Computed values

cubic perovskite ZrBaO3, +1.6% biaxial strain parallel to (110), zero out-of-plane strain
functional: rigid-ion Morse (force field)
energy relative to the unstrained cell: 9.568 meV/atom
mean in-plane stress, positive in tension: 6.207 GPa

InAg [P-6m2, hexagonal], +2.25% strain along [11-20], no Poisson relaxation
functional: RPBE
density of states within about 0.2 eV of the Fermi level: 0.326 states/eV per atom
mean Fermi velocity: 11.05 10⁵ m/s
energy relative to the unstrained cell: 2.276 meV/atom
uniaxial stress, positive in tension: 1.255 GPa